Calculated properties

rutile-type TiO<sub>2</sub> with 1 Gd on the Ti sublattice and 1 F on the O sublattice per 8-formula-unit cell (most favorable arrangement found, P1 symmetry, no external stress) was studied in DFT-PBEsol (remark: not checked against measurements; 4f levels left out), where its computed electronic band gap equals 2.54 eV.
gaseous CH2Br (name: bromomethyl radical) was studied in ωB97M-V//ωB97X-D3(BJ) (remark: not checked against measurements), where its IP_vert equals 8.66 eV, its vertical electron affinity equals 0.21 eV, its adiabatic electron affinity EA_ad equals 0.90 eV and its anion vertical detachment energy equals 1.85 eV.
CaNi<sub>4</sub>B [P6/mmm, no. 191] (relaxed using the r2SCAN functional) was studied in r²SCAN + Boltzmann transport with a constant relaxation time (remark: this method missed its lab check on Hall coefficients for a constant mean free path), where its normal Hall coefficient at 295 K (low field along a, negative for n-type conduction) equals -3.71 ×10⁻¹⁰ m³/C, its ordinary weak-field Hall coefficient at 295 K with the field along the c axis (negative for electron-like carriers) equals 0.918 ×10⁻¹⁰ m³/C and its ordinary R<sub>H</sub> at 295 K (low-field limit, directional average, negative if electron-like) equals -2.17 ×10⁻¹⁰ m³/C.
O-site vacancy in a low-density amorphous InGaZnO<sub>4</sub> model (5.24 g/cm³) (realization no. 2 of the 168-atom cell) was studied in DD-PBE0 + transition-state theory with r²SCAN prefactors (remark: a learned potential made the glass; not checked against measurements), where its log₁₀ D<sub>q</sub> (cm² s⁻¹), q = +2, at 100 °C equals -22.7, its log₁₀ D<sub>q</sub> (cm² s⁻¹), q = +2, at 200 °C equals -18.3, its log₁₀ D<sub>q</sub> (cm² s⁻¹), q = +2, at 300 °C equals -15.5 and its log₁₀ D<sub>q</sub> (cm² s⁻¹), q = +2, at 400 °C equals -13.6.
The reaction Si-O + HF → Si-F + H-O of one molecule with one Si-O bond in x = 1.75 composition of a-SiOₓ modeled by Si<sub>40</sub>O<sub>70</sub> (at one 1.63 Å bond picked as typical, with the attacked Si bonded to 3 O and 1 Si, and the leaving O to 2 Si at an angle of 147° to the bond, in the product) was studied in r²SCAN+rVV10 (remark: the glass is a bond-switching model; the attacked bond doesn't fully break), where its distance between the attacked Si and the leaving O equals 1.81 Å, its distance of the molecule's fluorine atom from the attacked silicon atom equals 1.71 Å, its distance between the F of the molecule and the transferred H equals 3.33 Å and its internuclear distance r from the migrating H to the leaving-group O equals 1.00 Å.
the Si–O bond-breaking reaction of the SiO<sub>2</sub> model cluster Si(OH)<sub>2</sub>F-OSiH<sub>3</sub> with HF and H<sub>3</sub>PO<sub>4</sub> in water (microsolvated by 3 additional H2O, c(preassociated etchant) = 1 mol/L, associative path) was studied in LC-ωPBE-D3(BJ)/SMD//B3LYP-D4 (remark: this method missed its lab check; in ωB97M-V/SMD it lies below a neighboring minimum, so is no barrier from that side), where its Gibbs free energy of TS3 (Si-O bond cleavage) relative to the separated reactants at 25 °C equals 35.4 kJ/mol.
The reaction [C4H7O2]* + HfCp(NMe2)3 → NMe2* + [C4H7O2]Hf(C5H5)(NMe2)2* (HfCp(NMe2)3 = (cyclopentadienyl)tris(dimethylamido)hafnium) at a full inhibitor layer of butanoic acid (bound by nPrCOOH → C4H7O2* + ½ H2; 6.3 per nm²), less one molecule per cell, on clean Ru(0001) surface (1.57 nm² slab cell, gas phase at 10 Pa) was studied in transition-state theory on optB88-vdW//r²SCAN+rVV10 (remark: not checked against measurements; a structure isn't fully relaxed; a surface atom is drawn up, over an unknown barrier; from a constrained structure, not a true saddle; its electronic state is in doubt; the final products' energy is unknown; with estimated vibrations), where its common logarithm of the net per-site reaction rate in s⁻¹ at 150 °C, competition from other reactions ignored equals -75.2, its common logarithm of the net per-site reaction rate in s⁻¹ at 250 °C, competition from other reactions ignored equals -62.2 and its common logarithm of the net per-site reaction rate in s⁻¹ at 350 °C, competition from other reactions ignored equals -53.3.
The etch step (*O)Si(CH3)3 + HF(g) + NH3(g) → *OH + NH3(g) + SiF(CH3)3(g) (HF breaking the last Si-O back bond, with NH3 as the proton's relay) on TMS-capped α-cristobalite SiO<sub>2</sub>(101) (2.4 OTMS/nm², 2.4 OH/nm²) (surface unit cell of 1.63 nm²) was studied in r²SCAN+rVV10, where its TS Bader partial charge on the reacting O atom equals -1.65 e, its TS Bader partial charge on the reacting Si atom equals 3.08 e, its TS Bader partial charge on the reacting F atom equals -0.88 e and its TS Bader partial charge on the reacting N atom equals -1.13 e.
the second transition state in the aqueous cleavage of the Si-C bond of SiF3-CH3 (a cluster model of a low-k organosilicate) by OH⁻ (4 further explicit waters, etchant at 1 mol/L, associative path; at this point: Si-O forms) was studied in ωB97M-V/SMD//B3LYP-D4, where its Si(central)–C(leaving) Wiberg index equals 0.74, its IAO-derived charge of the silicon center equals 1.87 e, its net atomic charge of the leaving C from IAO population analysis equals -0.92 e and its WBI of the forming Si–O bond equals 0.16.
an isolated neutral H–Cl atom pair (most stable electronic state found, plus sign indicates excess positive charge on the Cl side) was studied in scalar-relativistic r²SCAN, where its dipole moment at a separation of 0.25 Å equals -0.31 D, its dipole moment at a separation of 0.3 Å equals -0.28 D, its dipole moment at a separation of 0.35 Å equals -0.30 D, its dipole moment at a separation of 0.4 Å equals -0.37 D, its dipole moment at a separation of 0.45 Å equals -0.43 D and its dipole moment at a separation of 0.5 Å equals -0.48 D.
C on O's site in HfZrO4 [Pc] (polar orthorhombic phase, Hf and Zr in alternate (001) planes, charge +2, at a 4-fold site of O, C1 symmetry, local vibrational mode: the highest of 2, mainly a stretch of O-C) was studied in DFT-r2SCAN, where its fraction of the mode's kinetic energy localized on the defect's C atom equals 0.56, its fractional contribution to the kinetic energy of the mode from one oxygen atom located 1.47 Å from the defect carbon equals 0.35 and its fractional contribution to the kinetic energy of the mode from one oxygen atom located 1.50 Å from the defect carbon equals 0.04.
gaseous SiCl2(OH2) (name: aquadichlorosilicon) was studied in r²SCAN-D4//ωB97X-D3(BJ) (remark: not checked against measurements), where its IP_vert equals 8.92 eV, its adiabatic ionization energy (AIE) equals 7.92 eV, its adiabatic EA with the anion optimized to a complex of weakly interacting fragments equals 1.28 eV and its VDE of the anionic complex of weakly interacting fragments equals 1.98 eV.
Within rev-vdW-DF2, CH2CH2OH adsorbed on Rh(111) precovered with 9.9 CO per nm² (1.01 nm² cell) is found to have a total net Bader charge summed over the adsorbate atoms of 0.11 e, an adsorption-induced work function shift Δφ of -0.42 eV and a highest adsorbate normal-mode frequency (harmonic approximation) of 3425 cm^-1.
Si<sub>3</sub>Ge (P-4m2 phase) in which phosphorus substitutes for 6.25% of the germanium (7.5×10²⁰ P atoms per cubic centimeter) (ordered alloy, neutral dopants in a periodic supercell, undoped r2SCAN lattice parameters, without SOC) was studied in LAK on r²SCAN geometries (remark: the same calculation in HSE06 missed its lab check; the sampled k-points may miss some valleys), where its E<sub>F</sub> − E<sub>V</sub> equals 1.290 eV, its electron effective mass from the plasma frequency equals 0.464 m_0 and its unscreened plasma frequency equals 1.50 eV.
the gas-phase DEA reaction SiCl<sub>3</sub>(O<sub>2</sub>CH) + e⁻ → SiCl<sub>2</sub>(O<sub>2</sub>CH) + Cl⁻ was studied in B2GP-PLYP-D3(BJ)//ωB97X-D3(BJ) (remark: not checked against measurements), where its thermodynamic threshold (T = 0 K) equals 1.18 eV.
Within LAK on r²SCAN geometries, an In atom (bonded to 5 O; 3.67 Å from the defect) at an O vacancy (charge +2; the missing O was bonded to 4 In; nearest metals In at 2.2 Å, In at 2.5 Å, In at 2.9 Å, In at 3.0 Å and In at 3.6 Å) in a-In<sub>2</sub>O<sub>3</sub> (remark: such values missed their lab check, which had only other elements; a learned potential made the glass) is found to have a ¹¹⁵In NMR quadrupolar coupling parameter C_Q of -136 MHz.
polar orthorhombic (Pca21) HfO2 with Y on 6.25% of the cation sites, Gd on 6.25% of the cation sites and compensating vacancies on 3.12% of the O sites (stress-free, one quasi-random Hf28Y2Gd2O62 cell, single domain, axis 1 the long one and 3 along the polarization as counted from fluorite) was studied in DFT-HSE06 (remark: not checked against measurements), where its piezoelectric coefficient e<sub>33</sub> equals -0.75 C m⁻², its piezoelectric coefficient e<sub>31</sub> equals -0.80 C m⁻², its piezoelectric coefficient e<sub>32</sub> equals -1.04 C m⁻², its piezoelectric coefficient e<sub>15</sub> equals 0.01 C m⁻² and its piezoelectric coefficient e<sub>24</sub> equals 0.55 C m⁻².
Within RPBE, an adsorbed Cu monomer on C-modified Co(0001) (¼ ML C) (remark: the added element's arrangement is assumed) is found to have a shortest interatomic distance to Co at the top of the lowest hopping barrier of 2.40 Å, a height h at the TS of the most favorable hop, above the top atom of the clean surface of 0.94 Å, a Bader partial charge at the lowest-barrier hop's transition state of 0.31 e and an adatom spin moment magnitude (Hirshfeld) at the lowest-barrier hopping saddle point of 0.06 Bohr magnetons.
the gas-phase reaction WOCl4(NH3) → WOCl4 + NH3 was studied in a collision-limit estimate on CCSD(T)//PBE0-D3(BJ) (remark: not checked against measurements), where its maximum possible log10 k∞ at 200 °C, k∞ in s⁻¹ equals 6.1, its maximum possible log10 k∞ at 300 °C, k∞ in s⁻¹ equals 7.9 and its maximum possible log10 k∞ at 400 °C, k∞ in s⁻¹ equals 9.1.
Within r²SCAN + transition-state theory with r²SCAN vibrations, Al vacancy in Al8Mo3 [C2/m] (cell with β = 101°) (remark: this method missed its lab check on diffusion in compounds; the path runs obliquely to this direction) is found to have a log10 D<sub>d</sub> ∥ c (defect diffusivity in cm²/s, T = 300 °C) of -12.8.
Within DFT-PBEsol, anatase TiO2 with 1 P for Ti and 1 N for O in 8 formula units (lowest arrangement found, stress-free, space group P1, the ideal anatase cell's axes a ≤ b) (remark: the same calculation in PBEsol on the r2SCAN+rVV10 structure missed its lab check) is found to have an optical relative permittivity parallel to a of 6.59, an ε<sub>∞</sub> along b of 5.84 and an electronic (ion-clamped) permittivity along c of 5.82.
A C atom (in CH3; bonded to 3 H, and to Si of the surface; one of 2 alike) of reacted InMe3 (split into CH3In (on Ni and Si) and 2 × CH3 (on Si)) on pristine NiSi(010) in the Pnma setting with b as the smallest lattice parameter (coverage 0.89 × 10¹⁴ cm⁻²) was studied in r²SCAN ΔSCF on r²SCAN+rVV10 geometries (remark: not checked against measurements; the thin slab distorts; the surface is metastable, as it has a lower form; other products may be lower), where its C 1s XPS chemical shift vs. gas-phase In(CH3)3 (C bonded to 3 H and In) after adding the surface's pre-adsorption work function equals -1.04 eV, its initial-state part of the C 1s shift (relative to C bonded to 3 H and In in gaseous InMe3, after adding the adsorbate-free surface's work function) equals 0.97 eV and its final-state (screening) part of the C 1s shift (relative to C bonded to 3 H and In in gaseous InMe3, after adding the adsorbate-free surface's work function) equals -2.01 eV.
A surface O atom (bonded to H and Si, and to Hf of the adsorbate; 0.1 Å below the adsorbate-free surface's top heavy atom; one of 2 alike) beside the adsorbed product of the step O-H* + HfCl4 → O-HfCl3* + HCl on Si(111) surface with each topmost Si atom capped by one OH (coverage 0.87 × 10¹⁴ cm⁻²) was studied in r²SCAN on r²SCAN+rVV10 geometries (remark: an idealized termination; the product may have lower forms), where its ground-state Bader charge of O equals -1.51 e, its Bader atomic charge q(O) in the core-hole final state, hole charge counted equals -0.94 e and its max–min spread in initial-state O 1s chemical shifts among like atoms equals 0.07 eV.
the gas-phase ion-pair formation e⁻ + WOCl4(C2H4) → WOCl4⁻ + C2H4⁺ + e⁻ was studied in PBE0-D3(BJ)//ωB97X-D3(BJ) (remark: not checked against measurements), where its thermodynamic threshold (T = 0 K) equals 6.92 eV.
cubic rocksalt (B1) Zn<sub>0.67</sub>Mg<sub>0.33</sub>O doped with gallium on 12.5% of the cation sites, charge-balanced by vacancies on 6.25% of the cation sites (zero pressure, one Zn<sub>23</sub>Mg<sub>16</sub>Ga<sub>6</sub>O<sub>48</sub> SQS) was studied in DFT-PBEsol (remark: not checked against measurements), where its unit-cell dimension a equals 4.233 Å.
Within ωB97X-D3(BJ), gaseous In(MeCp)Me (name: methyl(methylcyclopentadienyl)indium) is found to have a zero-point energy correction of 3.967 eV.
Within PBE0-D3(BJ)//ωB97X-D3(BJ), gaseous CH2C≡CH (name: propargyl radical) (remark: this method's mean absolute error is over its lab check's limit) is found to have an adiabatic electron affinity EA_ad of 0.84 eV.
Within r²SCAN ΔSCF on r²SCAN+rVV10 geometries, a C atom (bonded to H and 2 C; one of 3 alike) of intact adsorbed pyridine on clean Al(111) surface (coverage 0.91 × 10¹⁴ cm⁻²) (remark: not checked against measurements) is found to have an initial-state part of the C 1s shift (relative to C bonded to H and 2 C in gaseous pyridine, 1.39 and 1.39 Å from its heavy neighbours, after adding the adsorbate-free surface's work function) of 1.47 eV.
Within DFT-r2SCAN, interstitial Ge at the 30° Shockley partial in Ge [Fd-3m] (Burgers vector 1/6⟨112⟩, line along ⟨110⟩, glide plane (111), core structure: glide set, with its core atoms paired along the line, one defect per 16.1 Å of line) (remark: this method missed its lab check in Si) is found to have a binding energy to the dislocation (positive = attractive) at a Fermi level 0.09 eV above the VBM of 1.54 eV and a binding energy to the dislocation (positive = attractive) at a Fermi level 0.23 eV above the VBM of 1.69 eV.
Within RPBE//rev-vdW-DF2, cyclo[CH(SiCl<sub>2</sub>)CHCHCHCH]* on Si-terminated NbSi<sub>2</sub>(10-12) (remark: the same calculation in rev-vdW-DF2 missed its lab check) is found to have a formation energy w.r.t. HCl(g) + SiH<sub>4</sub>(g) + CH<sub>4</sub>(g) + H<sub>2</sub>(g) of 5.32 eV.
the aqueous equilibrium [Pt(NH3)3(H2O)]²⁺ + NH3 ⇌ [Pt(NH3)4]²⁺ + H2O was studied in r²SCAN-D4/SMD//B3LYP-D4 with 12 explicit outer waters (remark: the same calculation in ωB97M-V/SMD missed its lab check; the method's mean absolute error on like measurements is 1.9 log units), where its log K for binding at 25 °C equals 9.0.
the elementary step HCOOH* + Cl* → HCOO* + HCl* on Ir(111) was studied in r²SCAN+rVV10//rev-vdW-DF2 (remark: not checked against measurements), where its reaction energy for separately adsorbed reactants and products equals 0.58 eV.